Computed values

r2SCAN on HSE06 geometries predicts that Cl on O's site next to a vacancy of Al in alpha-Al2O3 (R-3c) (charge +1, spin 1/2, about C1 symmetry, nucleus: Al with 6 O at 1.82 to 2.01 Å, 1.88 Å from the atom with the most spin) (remark: the ground state is unsure) has a quadrupole coupling eQVzz/h of ²⁷Al of -2.43 MHz and a net spin on the atom (in its Voronoi cell) of -0.002 electrons.